Q: What does harmonic transition-state theory on rev-vdW-DF2 give for the reaction Ni(Me-amd)* + H* → Ni* + HMe-amd* on Al-terminated NiAl(100) (HMe-amd: N,N'-dimethylacetamidine, Me-amd: N,N'-dimethylacetamidinate) (remark: this method missed its lab check on barriers)?
A: The log10 of the forward rate constant in s⁻¹ at 200 °C, per site at unit coverages is -2.1, the log10 of the forward rate constant in s⁻¹ at 300 °C, per site at unit coverages is 0.5, the log10 of the forward rate constant in s⁻¹ at 400 °C, per site at unit coverages is 2.4 and the base-10 logarithm of the per-site reverse rate constant in s⁻¹ at 300 °C and unit coverages is 2.7.

Task: estimate the harmonic transition-state theory on RPBE//rev-vdW-DF2 result for the reaction Sc(Me-amd)Cp2* → Sc(Me-amd)(Cp)* + (Cp)* on Al/Sc-terminated Al3Sc(111) precovered with 15.3 Al per nm² (2.03 nm² cell, Me-amd: N,N'-dimethylacetamidinate) (remark: the surface itself rearranges; the layer rearranges into a higher form than its reference, and a lower one may exist; the path may rise further; only an estimate, as no saddle converged; may be too fast, as any rise to the separated fragments isn't counted; the reactant is unbound in this method, so this means little).
Answer: log10(k_1/s⁻¹), forward step, T = 200 °C -4.2, log10(k_1/s⁻¹), forward step, T = 300 °C -1.5 and log10(k_1/s⁻¹), forward step, T = 400 °C 0.5

Q: What does harmonic transition-state theory on r²SCAN+rVV10//rev-vdW-DF2 give for the reaction Mo(CH2CHCH2)4* + H* → Mo(CH2CHCH2)3* + CH3CHCH2* on Mo(110) precovered with 11.4 H per nm² (1.75 nm² cell) (remark: the same calculation in rev-vdW-DF2 missed its lab check on clean surfaces' barriers; the barrier may be too high, as the path starts above the reactants' lowest state; an earlier saddle may be higher; may be too fast, as any rise to the separated fragments isn't counted)?
A: The log10 of the forward rate constant in s⁻¹ at 200 °C, per site at unit coverages is -14.2, the log10 of the forward rate constant in s⁻¹ at 300 °C, per site at unit coverages is -9.3 and the log10 of the forward rate constant in s⁻¹ at 400 °C, per site at unit coverages is -5.8.

Q: What does harmonic transition-state theory on rev-vdW-DF2 give for the fragmentation of surface-bound Rh(CH2CHCH2)3 into surface-bound Rh(CH2CHCH2)2 and CH2CHCH2 on the (111) face of rhodium initially covered by 3.2 CH2CHCH2/nm² (1.57 nm² cell) (remark: this method missed its lab check on clean surfaces' barriers; only an estimate, as no saddle converged; may be too fast, as any rise to the separated fragments isn't counted)?
A: The log10(k_1/s⁻¹), forward step, T = 200 °C is 3.3, the log10(k_1/s⁻¹), forward step, T = 300 °C is 4.8, the log10(k_1/s⁻¹), forward step, T = 400 °C is 6.0 and the common logarithm of the reaction probability per surface collision from the gas phase at 300 °C, layer blocking not included is -9.1.

Task: estimate the harmonic transition-state theory on rev-vdW-DF2 result for the reaction Ru(chd)(CO)3* → Ru(chd)(CO)2* + CO* on Ru/Si-terminated CsCl-type RuSi(110) (chd: 1,3-cyclohexadiene) (remark: this method missed its lab check on barriers).
Answer: log10(k_1/s⁻¹), forward step, T = 200 °C 10.0, log10(k_1/s⁻¹), forward step, T = 300 °C 10.5, log10(k_1/s⁻¹), forward step, T = 400 °C 10.9, base-10 logarithm of the per-site reverse rate constant in s⁻¹ at 300 °C and unit coverages -0.5 and common logarithm of the reaction probability per molecule striking the surface from the gas at 300 °C 0.0

Task: estimate the harmonic transition-state theory on optB88-vdW//rev-vdW-DF2 result for the reaction Si3H8* → SiH3SiH2* + SiH3* on Si-terminated C54-TiSi2(111) precovered with 1.7 C6H6 per nm² (1.82 nm² cell) (remark: the same calculation in rev-vdW-DF2 missed its lab check on clean surfaces' barriers; a pose with a barely broken bond is lower; an adsorbed state may be short-lived; it may split as it lands).
Answer: log10(k_1/s⁻¹), forward step, T = 200 °C 2.0, log10(k_1/s⁻¹), forward step, T = 300 °C 3.6 and log10(k_1/s⁻¹), forward step, T = 400 °C 4.7

Task: estimate the harmonic transition-state theory on rev-vdW-DF2 result for the reaction AlH3(N(CH3)3)* → AlH3* + N(CH3)3* on Al-terminated RuAl(100) precovered with 1.9 chd per nm² (1.61 nm² cell, chd: 1,3-cyclohexadiene) (remark: this method missed its lab check on clean surfaces' barriers; only an estimate, as no saddle converged; may be too fast, as any rise to the separated fragments isn't counted).
Answer: log10(k_1/s⁻¹), forward step, T = 200 °C 4.7, log10(k_1/s⁻¹), forward step, T = 300 °C 6.4, log10(k_1/s⁻¹), forward step, T = 400 °C 7.7 and common logarithm of the reaction probability per surface collision from the gas phase at 300 °C, layer blocking not included 0.0

Task: estimate the harmonic transition-state theory on RPBE//rev-vdW-DF2 result for the reaction SiH3SiH2SiH2* → SiH2SiH2* + SiH3* on Co/Si-terminated CoSi2(110) (remark: a bond is so stretched that an adsorbate may be little more than its pieces; the barrier may be far too high, as the path may not begin at the reactant's lowest pose; no saddle, as the path falls straight to the products).
Answer: log10(k_1/s⁻¹), forward step, T = 200 °C 6.6, log10(k_1/s⁻¹), forward step, T = 300 °C 7.6 and log10(k_1/s⁻¹), forward step, T = 400 °C 8.3

Task: estimate the harmonic transition-state theory on r²SCAN+rVV10//rev-vdW-DF2 result for the conversion of adsorbed Ir(CH2CHCH2)2 and adsorbed oxygen into adsorbed Ir(CH2CHCH2)(CH2CHCH) and adsorbed OH on Ir(100) (remark: the same calculation in rev-vdW-DF2 missed its lab check on barriers).
Answer: log10 of the forward rate constant in s⁻¹ at 200 °C, per site at unit coverages 6.1, log10 of the forward rate constant in s⁻¹ at 300 °C, per site at unit coverages 7.2, log10 of the forward rate constant in s⁻¹ at 400 °C, per site at unit coverages 8.0 and base-10 logarithm of the per-site reverse rate constant in s⁻¹ at 300 °C and unit coverages 3.1

Q: What does harmonic transition-state theory on RPBE//rev-vdW-DF2 give for bond scission in SiHOCH3* to give CH3O* and SiH* on ZrSi2(021) with Si termination (axis convention c < a < b)?
A: The log10(k_1/s⁻¹), forward step, T = 200 °C is 9.5, the log10(k_1/s⁻¹), forward step, T = 300 °C is 10.2, the log10(k_1/s⁻¹), forward step, T = 400 °C is 10.7 and the base-10 logarithm of the per-site reverse rate constant in s⁻¹ at 300 °C and unit coverages is 1.7.

Q: What does harmonic transition-state theory on RPBE//rev-vdW-DF2 give for *C2H4 → *CH2CH + *H on the Hf/N-terminated HfN(100) facet?
A: The log10(k_1/s⁻¹), forward step, T = 200 °C is 1.8, the log10(k_1/s⁻¹), forward step, T = 300 °C is 3.8, the log10(k_1/s⁻¹), forward step, T = 400 °C is 5.2, the base-10 logarithm of the per-site reverse rate constant in s⁻¹ at 300 °C and unit coverages is 5.7 and the common logarithm of the reaction probability per molecule striking the surface from the gas at 300 °C is -7.9.

Task: estimate the harmonic transition-state theory on optB88-vdW//rev-vdW-DF2 result for the reaction NiCl2* → NiCl* + Cl* on Ni/Si-terminated NiSi(111) precovered with 5.2 CH3 per nm² (1.16 nm² cell) (remark: the same calculation in rev-vdW-DF2 missed its lab check on clean surfaces' barriers; the layer rearranges into a higher form than its reference, and a lower one may exist; it may split as it lands; the barrier may be too high, as the path starts above the reactants' lowest state).
Answer: log10(k_1/s⁻¹), forward step, T = 200 °C 6.7, log10(k_1/s⁻¹), forward step, T = 300 °C 7.7 and log10(k_1/s⁻¹), forward step, T = 400 °C 8.4